MoTiCSi (R3m), at 1.5 GPa by BLYP => density of states within about 0.2 eV of the Fermi energy 0.790 states/eV per atom, average Fermi velocity 3.303 10⁵ m/s
YSiGe (P6_3/mmc) by HSE06 (remark: doubtful) => density of states within about 0.2 eV of the Fermi energy 0.481 states/eV per atom